DFT results

gaseous BCl2(hfac), name: dichloro(hexafluoroacetylacetonato)borane / ωB97X-D3(BJ) / shortest B-Cl distance (center to ligand) 1.790 Å / longest B-Cl distance (center to ligand) 1.813 Å / B-O distance (center to ligand) 1.525 Å / Cl-B-Cl angle 116 degrees / smallest Cl-B-O angle 107 degrees / largest Cl-B-O angle 109 degrees